Calculated properties

Q: What does r2SCAN give for a Ga dangling bond (backed by two As and one O) with added H near the interface of Al2O3 on cation-terminated In0.5Ga0.5As(001) (0.4 Å into In0.5Ga0.5As from interface 1 (cation-terminated top (001) face of In0.5Ga0.5As, in contact with Al2O3)) (remark: one site in one model; shallow levels aren't counted; a lower structure may be missing)?
A: The charge state stable throughout the band gap of In0.5Ga0.5As is 0.00 e.